According to DFT-r2SCAN, Na8As2S [C2/m] has a number of electrons in occupied 4s states per As atom of 1.8, an occupied As 4s band center relative to the valence band maximum of -9.04 eV, a number of electrons in occupied 4p states per As atom of 4.8, an occupied As 4p band center relative to the valence band maximum of -0.86 eV, a number of electrons in occupied 3p states per S atom of 5.4 and an occupied S 3p band center relative to the valence band maximum of -2.56 eV.
At the DFT-r2SCAN level, Mg2AgGe2 [P4/mbm] shows a position of the reflectivity dip of 580 nm and a reflectance at the local minimum of the reflection spectrum of 47 %.
At the r2SCAN+U+rVV10 level, Tl2Co3F8 [C2/m] shows an electron effective mass m* of 1.30 m₀.
At the DFT-r2SCAN level, ZrCuSi2 [I4/mmm] shows a mean interband ε″ (800–2500 nm) of 27.
At the DFT-r2SCAN level, MgHfCu2 [P4/mmm] shows a number of electrons in occupied 5d states per Hf atom of 3.4, an E_F-referenced center of mass of the occupied Hf 5d partial DOS of -2.39 eV, a number of electrons in occupied 3d states per Cu atom of 9.7 and an E_F-referenced center of mass of the occupied Cu 3d partial DOS of -3.44 eV.
According to r2SCAN+rVV10, zinc(II) nitrate [R3] has a mean Bader basin volume V_Bader of Zn of 9.1 Å^3, a mean Bader basin volume V_Bader of N of 5.0 Å^3 and a mean Bader basin volume V_Bader of O of 12.6 Å^3.
According to DFT-r2SCAN, BaAg8As4 [I4/m] has a ΔE_f of -0.15 eV atom⁻¹.
At the DFT-HSE06 level, MgCoO3 [P-1] shows a computed bandgap of 2.81 eV.
According to r2SCAN+U, CdRhPuO6 [P-31c] has a convex hull distance ΔE_hull of 125 meV/atom and a ρ of 7.92 g/cc.
At the DFT-r2SCAN level, zincospiroffite (Zn2Te3O8) shows a zz component of the Zn electric-field-gradient tensor in its principal axis system of 2.79 ×10²¹ V/m², an EFG asymmetry (Zn) of 0.59, a magnitude of e²qQ/h at the Zn site of 8.23 MHz and a highest nuclear quadrupole resonance frequency of zinc of 2.33 MHz.
At the DFT-r2SCAN level, CoNi5 [P4/mmm] shows a number of electrons in occupied 3d states per Co atom of 7.7, an E_F-referenced center of mass of the occupied Co 3d partial DOS of -2.99 eV, a number of electrons in occupied 3d states per Ni atom of 8.8 and an E_F-referenced center of mass of the occupied Ni 3d partial DOS of -2.42 eV.
At the DFT-r2SCAN level, Ni2Pt3Au [P4/mmm] shows a ΔE_f of -0.07 eV atom⁻¹.
At the DFT-HSE06 level, BaMg2As2 [I4/mmm] shows a computed direct band gap of 1.71 eV and a bandgap calculated with spin–orbit coupling (SOC) of 1.09 eV.
At the r2SCAN shifted to the HSE06 gap level, La2ScRhO6 [P21/c] shows a refractive index in the long-wavelength limit of 2.21, a high-frequency dielectric constant of 4.86, a refractive index n (λ = 589 nm) of 2.26, a birefringence Δn at long wavelengths of 0.017, a birefringence (λ = 589 nm) of 0.020 and a reciprocal dispersive power of 29.
At the r2SCAN+rVV10 level, RbNaHgI4 [P21/m] shows a convex hull distance ΔE_hull of 34 meV/atom, an energy of cohesion of 2.25 eV atom⁻¹, a ρ of 4.77 g/cc and an energy of formation including the spin-orbit interaction of -1.023 eV atom⁻¹.
According to DFT-r2SCAN, La4IrGe3 [Pmm2] has a D(E_F) of 0.76 per eV per atom.